First-principles data

| compound | functional | remark | result | expt. |
|---|---|---|---|---|
| P63/mmc MoTe2(0001) on R-3c Al2O3(0001) | r²SCAN+rVV10 with HSE06 band edges | - | valence band offset ΔEv (positive if lower in Al2O3) 2.04 eV; conduction band offset ΔEc (positive if lower in Al2O3) -4.95 eV | - |
| Fm-3m LiF(100) on F-43m YNiBi(100) | r²SCAN+rVV10 with HSE06 band edges | - | valence band offset ΔEv (positive if lower in YNiBi) -6.90 eV; conduction band offset ΔEc (positive if lower in YNiBi) 4.73 eV | - |
| Fm-3m NaF (100) grown on I-42d MgGeP2 (110) | r²SCAN+rVV10 with HSE06 band edges | - | valence band offset ΔEv (positive if lower in MgGeP2) -4.37 eV; conduction band offset ΔEc (positive if lower in MgGeP2) 2.38 eV | - |
| Fd-3m Si (110) grown on Fd-3m La2Hf2O7 (110) | r²SCAN+rVV10 with HSE06 band edges | - | valence band offset ΔEv (positive if lower in La2Hf2O7) 3.26 eV; conduction band offset ΔEc (positive if lower in La2Hf2O7) -1.53 eV | the interface of Si with La2Hf2O7: valence band offset = 2.4 eV (in size, film, internal photoemission), conduction band offset = 2.1 eV (La2Hf2O7's edge is the higher, film, internal photoemission) |
| R-3m KTbS2 (0001) grown on R-3c Al2O3 (0001) | r²SCAN+rVV10 with HSE06 band edges | 4f levels left out | valence band offset ΔEv (positive if lower in Al2O3) 2.65 eV; conduction band offset ΔEc (positive if lower in Al2O3) -2.40 eV | - |
| Fm-3m SrF2(111) on F-43m InP(111)A, fit 3 | r²SCAN+rVV10 with HSE06 band edges | - | valence band offset ΔEv (positive if lower in InP) -5.29 eV; conduction band offset ΔEc (positive if lower in InP) 2.40 eV | the interface of SrF2 with InP: valence band offset = 6.4 eV (in size, (001) face, photoemission), conduction band offset = 3.46 eV (in size, (001) face, photoemission) |
| F-43m ZnS(110) on Pn-3m Cu2O(110) | r²SCAN+rVV10 with HSE06 band edges | - | valence band offset ΔEv (positive if lower in Cu2O) -1.18 eV; conduction band offset ΔEc (positive if lower in Cu2O) 0.275 eV | - |
| P21/m HfS3 (001) grown on P21/m ZrS3 (001) | r²SCAN+rVV10 with HSE06 band edges | - | valence band offset ΔEv (positive if lower in ZrS3) 0.0135 eV; conduction band offset ΔEc (positive if lower in ZrS3) -0.0148 eV | - |
| P-3m1 MgCl2 (0001) grown on Pnma Zr3N4 (100) | r²SCAN+rVV10 with HSE06 band edges | - | valence band offset ΔEv (positive if lower in Zr3N4) -4.26 eV; conduction band offset ΔEc (positive if lower in Zr3N4) 0.786 eV | - |
| Pnma P2O5(100) on Pm-3m SrZrO3(110) | r²SCAN+rVV10 with HSE06 band edges | - | valence band offset ΔEv (positive if lower in SrZrO3) -2.39 eV; conduction band offset ΔEc (positive if lower in SrZrO3) 0.373 eV | - |
| P-3m1 La2O3(0001) on P63/mmc Al5C3N(0001) | r²SCAN+rVV10 with HSE06 band edges | - | valence band offset ΔEv (positive if lower in Al5C3N) -2.14 eV; conduction band offset ΔEc (positive if lower in Al5C3N) 0.838 eV | - |
| Fm-3m SrF2 (110) grown on R-3m SrCN2 (01-12), coincidence cell 2 | r²SCAN+rVV10 with HSE06 band edges | - | valence band offset ΔEv (positive if lower in SrCN2) -4.45 eV; conduction band offset ΔEc (positive if lower in SrCN2) 0.208 eV | - |
| P21/c La2SiO5 (100) grown on Pmc21 ScAlN2 (110) [wurtzite (10-10)] | r²SCAN+rVV10 with HSE06 band edges | - | valence band offset ΔEv (positive if lower in ScAlN2) -1.68 eV; conduction band offset ΔEc (positive if lower in ScAlN2) 0.354 eV | - |
| C2/c Li3TaO4 (001) grown on P42/ncm AuI (001) | r²SCAN+rVV10 with HSE06 band edges | - | valence band offset ΔEv (positive if lower in AuI) -2.37 eV; conduction band offset ΔEc (positive if lower in AuI) 1.69 eV | - |
| P63/mmc BN(0001) on Immm CsO(010), fit 2 | r²SCAN+rVV10 with HSE06 band edges | - | valence band offset ΔEv (positive if lower in CsO) -2.90 eV; conduction band offset ΔEc (positive if lower in CsO) -0.608 eV | - |
| P63mc CdSe (11-20) grown on P63mc MgTe (10-10) | r²SCAN+rVV10 with HSE06 band edges | - | valence band offset ΔEv (positive if lower in MgTe) -0.00142 eV; conduction band offset ΔEc (positive if lower in MgTe) -1.66 eV | - |
| P-31m BaSb2O6 (10-11) grown on Cmcm Ta3N5 (001) | r²SCAN+rVV10 with HSE06 band edges | - | valence band offset ΔEv (positive if lower in Ta3N5) -2.57 eV; conduction band offset ΔEc (positive if lower in Ta3N5) 0.0630 eV | - |
| Fm-3m KCl (110) grown on Pnma SrGd2O4 (001), coincidence cell 2 | r²SCAN+rVV10 with HSE06 band edges | 4f levels left out | valence band offset ΔEv (positive if lower in SrGd2O4) -1.65 eV; conduction band offset ΔEc (positive if lower in SrGd2O4) -0.144 eV | - |
| Fm-3m SrS (100) grown on F-43m CdS (110) | r²SCAN+rVV10 with HSE06 band edges | - | valence band offset ΔEv (positive if lower in CdS) 0.318 eV; conduction band offset ΔEc (positive if lower in CdS) 1.62 eV | - |
| I4/mmm Sr2TiO4 (001) grown on Ibam Na3AgO2 (001) | r²SCAN+rVV10 with HSE06 band edges | - | valence band offset ΔEv (positive if lower in Na3AgO2) -0.533 eV; conduction band offset ΔEc (positive if lower in Na3AgO2) 0.706 eV | - |
| Fm-3m AgCl (100) grown on C2/c Bi2Se3O10 (100) | r²SCAN+rVV10 with HSE06 band edges | - | valence band offset ΔEv (positive if lower in Bi2Se3O10) 2.51 eV; conduction band offset ΔEc (positive if lower in Bi2Se3O10) 0.177 eV | - |
| Fm-3m Ar (110) grown on P42/mnm MgF2 (110) | r²SCAN+rVV10 with HSE06 band edges | - | valence band offset ΔEv (positive if lower in MgF2) 0.389 eV; conduction band offset ΔEc (positive if lower in MgF2) 1.17 eV | - |
| Fm-3m Li2S (110) grown on I-42d ZnGeAs2 (101), coincidence cell 2 | r²SCAN+rVV10 with HSE06 band edges | - | valence band offset ΔEv (positive if lower in ZnGeAs2) -1.99 eV; conduction band offset ΔEc (positive if lower in ZnGeAs2) 1.32 eV | - |
| F-43m CdS (110) grown on Pnma SrZrO3 (001) | r²SCAN+rVV10 with HSE06 band edges | - | valence band offset ΔEv (positive if lower in SrZrO3) 1.29 eV; conduction band offset ΔEc (positive if lower in SrZrO3) -1.90 eV | - |
| I41/a BaWO4(001) on Pnma Sb2S3(100) | r²SCAN+rVV10 with HSE06 band edges | - | valence band offset ΔEv (positive if lower in Sb2S3) -2.35 eV; conduction band offset ΔEc (positive if lower in Sb2S3) 2.08 eV | - |
| P41212 SiO2 (101) grown on P-3m1 TiS2 (0001) | r²SCAN+rVV10 with HSE06 band edges | - | valence band offset ΔEv (positive if lower in TiS2) -3.96 eV; conduction band offset ΔEc (positive if lower in TiS2) 2.98 eV | - |
| I41/a SrWO4(001) on Fm-3m CaO(100) | r²SCAN+rVV10 with HSE06 band edges | - | valence band offset ΔEv (positive if lower in CaO) -2.15 eV; conduction band offset ΔEc (positive if lower in CaO) -1.51 eV | - |
| P-3m1 Mg3Sb2 (0001) grown on P-3m1 La2O3 (0001) | r²SCAN+rVV10 with HSE06 band edges | - | valence band offset ΔEv (positive if lower in La2O3) 3.63 eV; conduction band offset ΔEc (positive if lower in La2O3) -1.13 eV | - |
| Fm-3m NaI (100) grown on P42/mnm SnO2 (100) | r²SCAN+rVV10 with HSE06 band edges | - | valence band offset ΔEv (positive if lower in SnO2) 2.83 eV; conduction band offset ΔEc (positive if lower in SnO2) 4.45 eV | - |
| I4/mmm OsAl2 (001) grown on R-3m Ba3V2O8 (01-12) | r²SCAN+rVV10 with HSE06 band edges | - | valence band offset ΔEv (positive if lower in Ba3V2O8) 4.13 eV; conduction band offset ΔEc (positive if lower in Ba3V2O8) -0.176 eV | - |
| Fm-3m KF(100) on I41/a SrMoO4(001) | r²SCAN+rVV10 with HSE06 band edges | - | valence band offset ΔEv (positive if lower in SrMoO4) -1.12 eV; conduction band offset ΔEc (positive if lower in SrMoO4) 2.09 eV | - |
| C2/m ZnV2O6 (10-1) grown on Pnma Rb2ZnCl4 (001) | r²SCAN+rVV10 with HSE06 band edges | - | valence band offset ΔEv (positive if lower in Rb2ZnCl4) 0.402 eV; conduction band offset ΔEc (positive if lower in Rb2ZnCl4) -1.98 eV | - |